Formula & Case & Theory & Remark & Quadrupole coupling C_Q of ¹⁷O [MHz] \\
\hline
amorphous InGaZnO4 (cooled at 3 K/ps) & O atom (bonded to 2 Ga and 2 Zn; 2.49 Å from the defect) at an O vacancy holding one H (charge -1; as H on metal; the missing O was bonded to 2 Ga and 1 Zn; nearest metals Ga at 1.6 Å, Zn at 1.7 Å, Ga at 2.1 Å, Ga at 3.1 Å and Zn at 3.5 Å) & LAK on r2SCAN geometries & such values missed their lab check; a learned potential made the glass; it may ionize in a larger cell; metals trap two of the electrons, and in HSE06 such forms are almost never as stable as charge +1 & 3.58 \\